Computed values

According to PBEsol ΔSCF on r²SCAN+rVV10 geometries, a surface Al atom (bonded to F and 3 O; 1.6 Å below the adsorbate-free surface's top heavy atom) beside intact adsorbed AlEt3 on amorphous Al$_2$O$_3$ with 7.2 F atoms/nm² (adsorbate coverage of 0.90 per nm²) (remark: its lab check passed, but had no case like this; one small patch, and a learned potential made the glass; the surface is metastable, as it has a lower form; partly dissociated, with a bond stretched by over 18%; a bond of the surface opens) has an aluminum 2p3/2 core-electron binding energy shift (ΔCEBE) from the same level in the substrate of -0.07 eV.
According to HSE06, Fe in an interstitial position in 4H-silicon carbide (total magnetic moment 0 μB for q = +2 and 1 μB for q = +1, metastable configuration at q = +1) (remark: a lower electronic state was found; such values missed their lab check) has an E$_{rel}$ (q = +2, from the q = +1 geometry) of 0.42 eV, an electron–phonon coupling strength (Huang–Rhys factor) in charge state +2, from the geometry of charge state +1 of 5.9, an effective vibrational energy ħΩ of the charge +2 state along the +2/+1 configuration coordinate of 64 meV, an E$_{rel}$ (q = +1, from the q = +2 geometry) of 0.40 eV, an electron–phonon coupling strength (Huang–Rhys factor) in charge state +1, from the geometry of charge state +2 of 5.8 and an effective vibrational energy ħΩ of the charge +1 state along the +2/+1 configuration coordinate of 62 meV.
According to harmonic transition-state theory on optB88-vdW//rev-vdW-DF2, the reaction Ru(tmm)* + O* → Ru* + CH2C(CH2)CH2O* on Ru(10-11) (tmm: trimethylenemethane) (remark: the same calculation in rev-vdW-DF2 missed its lab check on barriers; the saddle is only one stage's, and another may be higher; DFT didn't follow the whole path) has a log10 of the forward rate constant in s⁻¹ at 200 °C, per site at unit coverages of -8.4, a log10 of the forward rate constant in s⁻¹ at 300 °C, per site at unit coverages of -4.6, a log10 of the forward rate constant in s⁻¹ at 400 °C, per site at unit coverages of -1.9 and a log10 of the site-normalized backward rate constant in s⁻¹ at unit coverages, 300 °C of 4.8.
At the HSE06 on r²SCAN geometries level, an In atom (bonded to 6 O; 2.88 Å from the defect) at interstitial H (charge -1; as a hydroxyl; nearest metals In at 2.6 Å, In at 2.7 Å, In at 2.8 Å, In at 2.9 Å and In at 2.9 Å) in amorphous In-Zn oxide (In:Zn = 5:1) (remark: such values missed their lab check, which had only other elements; a learned potential made the glass; it may ionize in a larger cell; metals trap two of the electrons, and in HSE06 such forms are almost never as stable as charge +1; includes a lasting rearrangement of the glass) shows a ¹¹⁵In NQCC (C_Q) of 212 MHz.
At the PBEsol level, HfO$_2$ (polar orthorhombic, No. 29) doped with Sc and Nb on 6.25% and 6.25% of the cation sites respectively (fully relaxed Hf$_{28}$Sc$_2$Nb$_2$O$_{64}$ supercell, one special quasi-random structure) (remark: not checked against measurements) shows an arithmetic mean of the Voigt and Reuss bulk moduli of 214 GPa and an arithmetic mean of the Voigt and Reuss shear moduli of 111 GPa.
According to scalar-relativistic CCSD(T), a single gas-phase pair of neutral Xe and Lu atoms (lowest electronic state found, relative to the separated-atom limit) (remark: not checked against measurements) has an interaction potential at an internuclear distance of 2.2 Å of 4.688 eV, an interaction potential at an internuclear distance of 2.4 Å of 2.517 eV, an interaction potential at an internuclear distance of 2.6 Å of 1.325 eV and an interaction potential at an internuclear distance of 2.8 Å of 0.713 eV.
At the LAK on r²SCAN geometries level, a Ga atom (bonded to 4 O at 1.83 to 1.88 Å) in InGaZnO$_4$ (amorphous, low density, 5.53 g/cm³) (pristine, quenched model 4) (remark: such values missed their lab check; a learned potential made the glass) shows a ⁷¹Ga quadrupolar coupling constant C_Q of 10.0 MHz.
At the r²SCAN level, antipolar orthorhombic (Pbca) Hf0.5Zr0.5O2 with Ti on 37.5% of the cation sites (stress-free, one quasi-random Ti12Hf10Zr10O64 cell) (remark: not checked against measurements) shows a min(a$_{pc}$, b$_{pc}$, c$_{pc}$) of 4.899 angstrom, a middle pseudocubic lattice parameter of 4.984 angstrom and a largest pseudocubic lattice parameter of 5.148 angstrom.
At the r²SCAN-D4//ωB97X-D3(BJ) level, the gas-phase ion-pair formation e⁻ + GeMe3(OtBu) → GeMe3⁺ + OtBu⁻ + e⁻ (remark: not checked against measurements) shows a thermodynamic threshold (T = 0 K) of 8.42 eV.
At the ωB97M-V//ωB97X-D3(BJ) level, dissociative electron ionisation of an isolated NbOCl$_2$ molecule into NbOCl⁺, atomic chlorine and 2 outgoing electrons (remark: not checked against measurements) shows a thermodynamic threshold (T = 0 K) of 12.71 eV.
At the scalar-relativistic MP2 level, an isolated pair of neutral Co and Ru atoms (lowest electronic state found, classical scattering by the repulsive part of the potential, by centre-of-mass energy) (remark: not checked against measurements; less sure, as one determinant describes the pair poorly; far from CCSD(T), as second order isn't enough) shows a transport cross section at 100 eV of 3.62 Å², a transport cross section at 300 eV of 2.38 Å², a transport cross section at 1000 eV of 1.37 Å² and a transport cross section at 3000 eV of 0.742 Å².
According to HSE06, a peroxide defect formed by hole self-trapping (charge state +2) in amorphous In-Ga-Zn-O (In:Ga:Zn = 5:1:3) (averaged over sites at the VBM, E$_F$ = E$_C$, relative to the pristine film) (remark: a learned potential made the glass; not checked against measurements, and a related check on crystals missed) has a formation energy of the defect in the +2 charge state of 2.52 eV.
At the PBE0-D3(BJ)//ωB97X-D3(BJ) level, the gas-phase dissociative electron attachment e⁻ + W(iPr)Cl5 → W(iPr)Cl4 + Cl⁻ (remark: not checked against measurements) shows a thermodynamic threshold (T = 0 K) of -1.56 eV.
At the PBEsol on r²SCAN geometries level, substitutional germanium on an tantalum site in a-TaN (avg. over sites) (remark: not checked against measurements; a learned potential made the glass; some hops don't start from their lowest state; the glass settled further at some sites; some hops differ from the host atom's; sites were chosen for an easy hop of the host's atom) shows a binding energy to a neighboring Ta vacancy (positive = attractive) of -0.04 eV.
At the ωB97X-D3(BJ) level, gaseous SiH2BrI⁺ (doublet, cation of: bromoiodosilane) shows a Hirshfeld partial charge on silicon of 0.43 e, a net charge on each H atom from Hirshfeld population analysis of 0.00 e, a Hirshfeld partial charge on bromine of 0.16 e, a Hirshfeld partial charge on iodine of 0.42 e, a Hirshfeld spin density on Si of 0.01 and a Hirshfeld spin population per H atom of 0.00.
At the r²SCAN ΔSCF on r²SCAN+rVV10 geometries level, a Hf atom (in C7H14HfN3; bonded to 3 N and 5 C, and to N of the surface) of the adsorbed product of the step N-Hf(C5H5)(NMe2)2* + N2H4 → N-Hf(C5H5)(NMe2)(NHNH2)* + HNMe2 (earlier: HfCp(NMe2)3 binds at N-H and loses NMe2 as HNMe2) on β-Si3N4(0001) with 6.0 NH2 and 6.0 NH per nm² (coverage 0.67 per nm²) (remark: not checked against measurements; the product may have lower forms; less sure for a transition metal in a compound) shows a ΔBE(Hf 4f7/2) relative to Hf bonded to 3 N and 5 C in HfCp(NMe2)3(g) of -0.77 eV, an initial-state part of the Hf 4f7/2 shift (relative to Hf bonded to 3 N and 5 C in gaseous HfCp(NMe2)3) of -0.04 eV and a final-state (screening) part of the Hf 4f7/2 shift (relative to Hf bonded to 3 N and 5 C in gaseous HfCp(NMe2)3) of -0.73 eV.
According to optB88-vdW//rev-vdW-DF2, CH$_3$N(C)CHCH$_2$(a) → CH$_3$N(C)CHCH(a) + H(a) on CoAl(110)-Al/Co (remark: the same calculation in rev-vdW-DF2 missed its lab check; the program warned about an electronic state) has an E$_{TS}$ − E$_{IS}$, with the adsorbed reactant as initial state of 0.78 eV.
According to DD-PBE0 on HSE06 geometries, a vacancy of C next to a vacancy of C in C (space group Fd-3m) (charge 0, spin 1, about C2 symmetry) (remark: such values missed their lab check; the ground state is unsure; may be spin-contaminated; not corrected for spin contamination) has a spin-spin contribution to the zero-field splitting D of 3706 MHz and a spin-spin ZFS parameter abs(E$_{SS}$) of 347 MHz.
At the r²SCAN level, an In atom (bonded to 5 O; 3.20 Å from the defect) at interstitial H (charge +1; as a hydroxyl; nearest metals Zn at 2.6 Å, In at 2.6 Å, In at 2.6 Å, Zn at 3.0 Å and Ga at 3.0 Å) in amorphous mixed oxide of indium, gallium and zinc in the atomic proportions 2:1:1 (remark: such values missed their lab check, which had only other elements; a learned potential made the glass) shows a ¹¹⁵In NQCC (C_Q) of -314 MHz and an EFG tensor asymmetry of 0.44.
According to DD-PBE0, F occupying the oxygen site in amorphous 5:1:6 In-Ga-Zn oxide (mean of the values at the individual sites) (remark: a learned potential made the glass; not checked against measurements; some sites trap no further electrons; some of its traps are shallow in r2SCAN, and may ionise in a larger cell) has a (-1/+1) charge transition level below the CBM of -0.61 eV.
According to one-shot HSE06 on r²SCAN+rVV10 orbitals and geometries, a vacuum-separated ZrO$_2$ (110) slab containing 8 cation layers and constructed from the monoclinic structure (space group P21/c) (39 Å² surface cell, 1 × (one O swapped for 2 F) on each of the top and bottom faces) (remark: not checked against measurements; the k-mesh can miss a band edge) has an IP (average of both sides) of 9.04 eV, an electron affinity χ (two-surface average) of 3.58 eV and a calculated bandgap energy (counting any surface states) of 5.5 eV.
At the HSE06 level, a substitutional P impurity at the Hf site in monoclinic hafnium dioxide (total magnetic moment 0 μB for q = +1 and 1 μB for q = 0, metastable configuration at q = +1) (remark: one charge is never the lowest (negative U); one vibration describes it poorly; from an extrapolated curve; such values missed their lab check) shows an electron–phonon coupling strength (Huang–Rhys factor) in charge state 0, from the geometry of charge state +1 of 100.
According to optB88-vdW//rev-vdW-DF2, surface-bound NO on the (111) facet of nickel (cell cross-section 0.85 nm^2) (remark: not checked against measurements) has a mean adsorption energy per adsorbate at 14.2 per nm² (negative values mean binding) of -2.10 eV and a mean adsorption energy per adsorbate at 15.3 per nm² (negative values mean binding) of -1.99 eV.
At the PBEsol level, wurtzite ZnO with Be on 8.33% of the cation sites ((0001) film at -2% biaxial strain, one quasi-random Zn44Be4O48 cell, single domain) (remark: the same calculation in r2SCAN+rVV10 missed its lab check) shows a clamped-film piezoelectric coefficient d$_{33}$,f along the film normal of 3.68 pm/V.